Compound	Space group	Case	Method	Remark	Result
InLaAgSr	P4mm	-	DFT-PBEsol	without LO-TO splitting	highest phonon wavenumber at q = 0 (without LO–TO splitting) 118 cm⁻¹
NOF	P2_12_12_1	at 4.5 GPa	rVV10	-	cell volume per atom 11.0 Å³ per atom
CdTi2	I4/mmm	-	BEEF-vdW	without LO-TO splitting	highest phonon wavenumber at q = 0 (without LO–TO splitting) 266 cm⁻¹
CuPt-ordered AlInP2	-	+1% uniaxial strain along [0001]	DFT-r2SCAN	-	cell volume per atom 23.1 Å³ per atom
Ni2CuSi	P4/mmm	-	DFT-r2SCAN	-	average DOS within approximately ±0.4 eV of the Fermi level 0.481 states/eV per atom
ZnAuPd	I4mm	+0.75% biaxial strain in the (001) plane	r²SCAN+SOC	-	cell volume per atom 15.1 Å³ per atom
ZnCo2Si	Cmmm	-	DFT (LDA)	-	cell volume per atom 10.5 Å³ per atom
Zn2NaCsSb2	P-3m1	-	LAK	-	directionally averaged hole effective mass (harmonic mean) 0.152 m₀
Al4Te2SeS	R3m	-	PET-MAD-S 1.6+D3(BJ) (machine-learned potential)	-	K0 24 GPa
SiSSe	C2/m	at 3 GPa	rVV10	without LO-TO splitting	highest phonon wavenumber at q = 0 (without LO–TO splitting) 551 cm⁻¹
In2AlAs2Bi	Imm2	-	PET-OMat-S (machine-learned potential)	-	cell volume per atom 30.8 Å³ per atom
Al2GaScN4	Pmm2	+4.5% biaxial strain in the (001) plane	vdW-DF2	-	cell volume per atom 12.8 Å³ per atom